Calculated properties

Cr8ZrTi7F48 (I4/mmm) was studied in r2SCAN+U, where its maximum local magnetic moment equals 3.14 Bohr magnetons, its μ_0M_s equals 0.00 T and its E(lowest non-FM order) − E(FM) equals -2 meV per magnetic atom. YBi2O4Cl (P4/mmm) was studied in the study of doping limits (r2SCAN, against HSE06's band edges), where its p-type pinning energy relative to the VBM equals 0.94 eV and its n-type doping limit below the conduction band minimum equals -0.77 eV. The Ni_{In} defect in In2SnTe (I-42d) was studied in the study of a defect (r2SCAN+rVV10, against HSE06's band edges), where its energy of formation of the defect with the Fermi energy at the gap centre, in the growth limit that favours it equals 2.05 eV. Within the RPA on formation and cohesion (on r2SCAN's orbitals), InSnSb (P3m1) (remark: from white Sn) is found to have a RPA-calculated E_form of -0.02 eV per atom.